{"compound": "BaAgP", "space_group": "P6_3/mmc", "system": "(10-11)-oriented surface", "method": "r²SCAN", "γ_surf [J/m2]": 0.71}
{"compound": "La2Co2Rh3B4", "space_group": "Fmmm", "system": "(111)-oriented surface", "method": "r²SCAN", "γ_surf [J/m2]": 1.86}
{"compound": "CrB-type NbB", "space_group": "Cmcm", "system": "(001) surface", "method": "r²SCAN", "γ_surf [J/m2]": 3.32}
{"compound": "FeCo2B", "space_group": "Pnma", "system": "(120)-oriented surface", "method": "r²SCAN", "γ_surf [J/m2]": 2.82}
{"compound": "TiV5", "space_group": "C2/m", "system": "(11-1) surface", "method": "r²SCAN", "γ_surf [J/m2]": 2.37}
{"compound": "chalcopyrite NaPN2", "space_group": "I-42d", "system": "(110)-oriented surface", "method": "r²SCAN", "γ_surf [J/m2]": 1.55}
{"compound": "SrAu2Cd5", "space_group": "Immm", "system": "(103)-oriented surface", "method": "r²SCAN", "γ_surf [J/m2]": 0.58}
{"compound": "TiVGeC", "space_group": "P6_3mc", "system": "(10-11)-oriented surface", "method": "r²SCAN", "γ_surf [J/m2]": 2.00}
{"compound": "La3SnSi", "space_group": "Cmmm", "system": "(110)-oriented surface", "method": "r²SCAN", "γ_surf [J/m2]": 0.90}
{"compound": "Ti15VO24", "space_group": "P1", "system": "(011) surface", "method": "r²SCAN", "γ_surf [J/m2]": 1.28}
{"compound": "BaSO4", "space_group": "Pnma", "system": "(101) surface", "method": "r²SCAN", "γ_surf [J/m2]": 0.53}
{"compound": "Fe3Cu", "space_group": "Pm-3m", "system": "(221) surface", "method": "r²SCAN", "γ_surf [J/m2]": 2.32}
{"compound": "K2ZnSiTe4", "space_group": "I-42m", "system": "(110)-oriented surface", "method": "r²SCAN", "remark": "may be polar", "γ_surf [J/m2]": 0.70}
{"compound": "TlSc4S3", "space_group": "P63/mmc", "system": "(10-13) surface", "method": "r²SCAN", "γ_surf [J/m2]": 1.00}
{"compound": "LiBaN", "space_group": "P4_2/mmc", "system": "(110)-oriented surface", "method": "r²SCAN", "γ_surf [J/m2]": 0.49}
{"compound": "half-Heusler ZrIrSb", "system": "(331)-oriented surface", "method": "r²SCAN", "remark": "may be polar", "γ_surf [J/m2]": 1.89}
{"compound": "Pd5InSi", "space_group": "P4/mmm", "system": "(001)-oriented surface", "method": "r²SCAN", "γ_surf [J/m2]": 1.38}
{"compound": "chalcopyrite MgSiP2", "system": "(110)-oriented surface", "method": "r²SCAN", "γ_surf [J/m2]": 0.90}
{"compound": "AgAlTe2", "space_group": "I-42d", "system": "(110)-oriented surface", "method": "r²SCAN", "γ_surf [J/m2]": 0.32}
{"compound": "LiAuSe2", "space_group": "C2/m", "system": "(001) surface", "method": "r2SCAN+rVV10", "γ_surf [J/m2]": 0.40}
{"compound": "A15 Ti3Ir", "system": "(321)-oriented surface", "method": "r²SCAN", "γ_surf [J/m2]": 2.14}
{"compound": "quadruple perovskite AgCu3V4O12", "system": "(211)-oriented surface", "method": "r²SCAN", "γ_surf [J/m2]": 0.78}
{"compound": "MoMnP", "space_group": "Pnma", "system": "(210)-oriented surface", "method": "r²SCAN", "γ_surf [J/m2]": 1.53}
{"compound": "VGe2", "space_group": "P6_222", "system": "(10-10)-oriented surface", "method": "r²SCAN", "γ_surf [J/m2]": 1.33}